## C dangling bond (backed by three C, a C on a Si site of the top layer) with added SH near the interface of SiO2 on the polar faces of 4H-SiC (model 4), 1.1 Å deep in 4H-SiC, interface 1, Si-face (0001) 4H-SiC/SiO₂
TASK results
remark: one site in one model; shallow levels aren't counted; a lower structure may be missing; its depth differs with its charge
most stable charge state from the VBM to the CBM of 4H-SiC: 0.00 e